Calculated properties

LAK run on B2 cobalt aluminide in Pm-3m, No. 221, neutral vacant cobalt site (VCo), Co-rich limit, 32-atom supercell (remark: doubtful: it includes the strain energy of another functional's geometry) finished: formation energy = 1.1 eV
DFT-PBE run on Al3 Ga1 O8 Zn2 in R-3m, No. 166, neutral vacant zinc site (VZn), 28-atom supercell, elemental reference states (remark: doubtful: it includes the strain energy of another functional's geometry) finished: formation energy = 6.1 eV
DFT-PBEsol run on Hf1 O8 Zr3 in Pmm2, No. 25, neutral vacant oxygen site (VO) (site 6 of 6), 24-atom supercell, elemental reference states finished: formation energy = 6.0 eV
PET-MAD-S 1.6 (machine-learned potential) run on Mo1 Se3 Ta1 Te1 in P3m1, No. 156, neutral molybdenum interstitial (Moᵢ), 24-atom supercell, elemental reference states (remark: doubtful: it includes the strain energy of another functional's geometry) finished: formation energy = 1.4 eV
MACE-MPA-0 (machine-learned potential) run on Mo1 Nb2 Se8 W1 in Pmm2, No. 25, neutral helium interstitial defect (Heᵢ), 24-atom supercell, elemental reference states (remark: doubtful: it includes the strain energy of another functional's geometry) finished: formation energy = 0.7 eV
DFT-r2SCAN run on InBP2 in R3m, neutral B vacancy, 28-atom cell, from the pure elements finished: formation energy = -0.8 eV
DFT-PBE run on 2H-SiC in P63mc, neutral H interstitial, 48-atom cell, Si-rich (remark: doubtful: it includes the strain energy of another functional's geometry) finished: formation energy = 2.8 eV
DFT-r2SCAN run on LaIr3 in C2/m, neutral C interstitial, 36-atom cell, Ir-rich (remark: doubtful: it includes the strain energy of another functional's geometry) finished: formation energy = 2.1 eV
PET-OMat-S+D3(BJ) (machine-learned potential) run on CaSeO₄ (calcium selenate) in I4₁/a, No. 88, neutral vacant selenium site (VSe), 24-atom supercell, elemental reference states finished: formation energy = 6.2 eV
PET-OMat-S (machine-learned potential) run on C4 Si3 Ti1 in R3m, No. 160, neutral vacant carbon site (VC) (site 1 of 4), 32-atom supercell, elemental reference states finished: formation energy = 1.6 eV
DFT-PBEsol run on TiHf2C2N in I4mm, neutral C vacancy (next to 5 Hf and 1 Ti), 30-atom cell, from the pure elements finished: formation energy = 1.2 eV
MACE-MPA-0+D3(BJ) (machine-learned potential) run on Bi1 Sb3 Se3 Te3 in P1, No. 1, neutral antisite antimony on the tellurium sublattice (SbTe) (next to 3 Sb), 30-atom supercell, elemental reference states finished: formation energy = 0.5 eV